Calculated properties

Task: estimate the GLLB-SC result for tetragonal ordered Sc<sub>0.75</sub>Al<sub>0.25</sub>N (I4/mmm) (biaxially strained by +1% in the (001) plane).
Answer: calculated smallest direct gap 1.816 eV